Calculated properties

A (211) slab of CaTiN₂ (I4̄2d, No. 122) was studied in r2SCAN (remark: may be polar), where its surface energy equals 1.83 J/m². Within r2SCAN, a (011) slab of ReRuOsB₆ (Amm2, No. 38) is found to have a surface energy of 3.15 J/m². Within r2SCAN, a (0001) slab of BaC₆F (P6₃/mmc, No. 194) is found to have a surface energy of 0.29 J/m². A (110) slab of CsSmW₂O₈ (C2/c, No. 15) was studied in r2SCAN+rVV10, where its surface energy equals 0.83 J/m².